A neutral Y monovacancy (V_Y) (site 1 of 2) in Y2ScInN4 [#160] (32-atom cell) was studied in GGA-PBEsol (remark: doubtful), where its total spin magnetic moment of the cell equals 0.441 Bohr magnetons and its highest spin magnetic moment among all atomic sites equals 0.067 Bohr magnetons. Within PBE+D3(BJ), a Bi-for-S substitution (Bi_S) in ordered GaTe0.75S0.25 [#156] (1 in 4) (remark: doubtful: the moment doesn't fit the electron count, so bands are partly filled on this k-mesh) is found to have a total spin magnetic moment of the cell of 0.555 Bohr magnetons and a highest spin magnetic moment among all atomic sites of 0.058 Bohr magnetons. A neutral Ta-on-Li antisite (Ta_Li) in LiNbO3-type LiTaO3 (40-atom cell) was studied in SCAN, where its total spin magnetic moment of the cell equals 2 Bohr magnetons and its highest spin magnetic moment among all atomic sites equals 0.704 Bohr magnetons. A Nb-for-Ti substitution (Nb_Ti) in baddeleyite-type TiO2 (25% Nb) was studied in GGA-PBE, where its total spin magnetic moment of the cell equals 0.993 Bohr magnetons and its highest spin magnetic moment among all atomic sites equals 0.267 Bohr magnetons. Within GGA-PBE, a neutral Lu-on-Ba antisite (Lu_Ba) in double perovskite Ba2LuNbO6 (30-atom cell) (remark: doubtful: the moment doesn't fit the electron count, so bands are partly filled on this k-mesh) is found to have a total spin magnetic moment of the cell of 0.547 Bohr magnetons and a highest spin magnetic moment among all atomic sites of 0.242 Bohr magnetons. Within WC, P substituting for O in hexagonal LiO [P63/mmc] (1 in 16) is found to have a total spin magnetic moment of the cell of 1 Bohr magnetons and a highest spin magnetic moment among all atomic sites of 0.244 Bohr magnetons. Neutral interstitial F (F_i) in ordered Hf0.25Zr0.75O2 [#121] (24-atom cell) was studied in GGA-PBEsol, where its total spin magnetic moment of the cell equals 1 Bohr magnetons and its highest spin magnetic moment among all atomic sites equals 0.314 Bohr magnetons. Within GGA-PBEsol, a Li-for-Zn substitution (Li_Zn) in BeZnO2 [#156] (1 in 9) (remark: doubtful) is found to have a total spin magnetic moment of the cell of 0.000 Bohr magnetons and a highest spin magnetic moment among all atomic sites of 0.000 Bohr magnetons.